Computed values

With PBEsol+D3(BJ), we obtain for tetragonal MgZnTe2 (magnesium zinc telluride) (P-4m2, No. 115) (uniaxial strain ε = -1.2% along [001]) a volume of 29.3 A^3/atom.

Calculations on PbHg2ZnS4 (Pmm2) with PET-MAD-S 1.6+D3(BJ) (machine-learned potential) (remark: doubtful: it relaxed to a cell whose proportions differ from the given one's by over 8%) yield a volume of 24.9 A^3/atom.

With DFT (LDA), we obtain for orthorhombic V-Ru compound V3Ru (Immm, No. 71) (constrained to the Nb3Ru lattice) an average DOS within approximately ±0.2 eV of the Fermi level of 0.926 states/eV per atom and a ⟨v_F⟩ of 3.118 10⁵ m/s.

With hybrid DFT (HSE06), we obtain for orthorhombic La-Au-Zn-Ag compound La4Au2Zn5Ag (Fmm2, No. 42) a computed electronic band gap of 0.00 eV.

Calculations on tetragonal BaScTe2F (P4/mmm, No. 123) with mTASK yield a harmonic average of the effective mass of holes over crystal directions of 0.382 m_e.

With DFT (LDA), we obtain for orthorhombic dibarium silicate (remark: doubtful: it includes the strain energy of another functional's geometry) a ΔH_f of -3.38 eV per atom. As measured, Ba2SiO4 (Pnma) has a formation enthalpy of -544.8 kcal/mol.

With HISS+SOC, we obtain for trigonal V-Mo compound V2Mo (P-3m1, No. 164) a computed electronic band gap of 0.00 eV.

With r²SCAN+D3(BJ)-ATM, we obtain for tetragonal AlGaSe5 (aluminum gallium selenide) (I-4, No. 82) (remark: without LO-TO splitting) an ω_max(Γ) of 386 cm⁻¹.

With hybrid DFT (HSE06), we obtain for rhombohedral Sb4SeTe5 (R-3m, No. 166) a computed min. direct gap of 0.349 eV.

Calculations on tetragonal Na2LiSbSe4 (I-4, No. 82) (constrained to the Na2LiPSe4 lattice) with hybrid DFT (HSE06) yield a computed min. direct gap of 2.168 eV.

With r²SCAN+D3(BJ), we obtain for rhombohedral BaB2GeO6 (R-3, No. 148) (uniaxial strain ε = -1.5% along [0001]) a computed min. direct gap of 5.051 eV.

Calculations on rhombohedral Pb2HgSnTe4 (lead mercury tin telluride) (R3m, No. 160) with PET-MAD-S 1.6 (machine-learned potential) yield a ΔH_f of -0.35 eV per atom.